α-NaFeO2-type BiKS₂ (constrained to the TlBiS₂ lattice) was studied in GLLB-SC (remark: doubtful), where its directionally averaged hole effective mass (harmonic mean) equals 1.793 mₑ.
Within PBE+D3(BJ), AlN (+2% biaxial (0001) strain at constant perpendicular cell length) is found to have a directionally averaged hole effective mass (harmonic mean) of 0.644 mₑ, a total energy per atom referenced to zero strain of 12.76 meV/atom and a direction-averaged in-plane stress σip (positive for tension) of 9.568 GPa.
Within WC, zircon-type LuO₄V in I4₁/amd is found to have a directionally averaged hole effective mass (harmonic mean) of 5.834 mₑ.
Measurements on unstrained SiC (3C, F-43m) find a hole mass of 0.45 m_e. Within PBEsol+D3(BJ), 3C-SiC in F-43m (-3.6% biaxial strain in the (001) plane) is found to have a directionally averaged hole effective mass (harmonic mean) of 0.533 mₑ.
In experiments on unstrained OZn (P63mc), the hole mass is 0.59 m_e (overall value). Within r2SCAN meta-GGA, OZn (biaxially strained by +2.25% in the (0001) plane) is found to have a directionally averaged hole effective mass (harmonic mean) of 0.554 mₑ, a total energy per atom referenced to zero strain of 8.197 meV/atom and a direction-averaged in-plane stress σip (positive for tension) of 4.879 GPa.
Experimentally, unstrained InP (F-43m) has a hole mass of 0.56 m_e (300 K). Within revPBE, InP (uniaxially strained by -0.75% along [001]) is found to have a directionally averaged hole effective mass (harmonic mean) of 0.084 mₑ, a total energy per atom referenced to zero strain of 0.256 meV/atom and an applied uniaxial stress (σ > 0 for tension) of -0.398 GPa.
Within optB88-vdW, rock-salt CaSe is found to have a directionally averaged hole effective mass (harmonic mean) of 0.396 mₑ.
CaO (uniaxial ε_[111] = +1.6%, ε⊥ = 0) was studied in rev-vdW-DF2, where its directionally averaged hole effective mass (harmonic mean) equals 0.843 mₑ, its total energy per atom referenced to zero strain equals 2.381 meV/atom and its applied uniaxial stress (σ > 0 for tension) equals 3.386 GPa.
Experiment gives GaP (F-43m) a hole mass of 0.6 m_e (single value). Within GLLB-SC, wurtzite GaP in P63mc is found to have a directionally averaged hole effective mass (harmonic mean) of 0.306 mₑ.
Al4PAsSb2 in I-42m was studied in MS2, where its directionally averaged hole effective mass (harmonic mean) equals 0.268 mₑ.
Within DFT (PBEsol), tetragonal ClLaO in P4/nmm (remark: doubtful) is found to have a directionally averaged hole effective mass (harmonic mean) of 1.000 mₑ.
Within DFT (PBEsol), Na3As-type Na₃Sb is found to have a directionally averaged hole effective mass (harmonic mean) of 0.186 mₑ.